First-principles data

Cu_2/Si(100)-(2×1) with each dimer capped by one OH and one H, all OH groups lying along one side of the row, lowest form found, unreacted with the surface by DFT-PBEsol (remark: the same calculation in r2SCAN+rVV10 missed its lab check; an atom lies within the surface) => excess energy per atom relative to the bulk metal 1.38 eV, per-atom atomization energy of the supported cluster, to free atoms and the bare surface 2.70 eV
2-atom Ag cluster on a free-standing MoS₂ monolayer with 1/16 of the top-layer S atoms removed, lowest form found, unreacted with the surface by DFT-PBEsol (remark: the same calculation in r2SCAN+rVV10 missed its lab check; a much lower form may have been missed; the flat form isn't level) => excess energy per atom relative to the bulk metal 1.20 eV, per-atom atomization energy of the supported cluster, to free atoms and the bare surface 1.89 eV
cluster of 5 Au atoms on the clean Ti termination of TiN(111), lowest form found, unreacted with the surface by RPBE (remark: the same calculation in r2SCAN+rVV10 missed its lab check; the slab's magnetism may be an artefact) => excess energy per atom relative to the bulk metal -1.07 eV, per-atom atomization energy of the supported cluster, to free atoms and the bare surface 3.53 eV, reaction energy for dissociation into adsorbed fragments of 3 and 2 atoms -0.17 eV
4-atom tantalum nucleus on α-cristobalite SiO₂(101) bearing 4.9 single (non-geminal) silanols per nm², lowest form found, unreacted with the surface by DFT-PBEsol (remark: the same calculation in r2SCAN+rVV10 missed its lab check; rests on an intact structure that is metastable against reacting with the surface) => excess energy per atom relative to the bulk metal 3.50 eV, per-atom atomization energy of the supported cluster, to free atoms and the bare surface 5.44 eV, reaction energy for dissociation into adsorbed fragments of 2 and 2 atoms 6.30 eV
a 4-atom Al cluster on bare β-Si3N4(0001), lowest form found, unreacted with the surface by r²SCAN+rVV10 (remark: this method missed its lab check; the surface is metastable, as it has a lower form) => excess energy per atom relative to the bulk metal -0.77 eV, per-atom atomization energy of the supported cluster, to free atoms and the bare surface 4.51 eV, reaction energy for dissociation into adsorbed fragments of 2 and 2 atoms 0.47 eV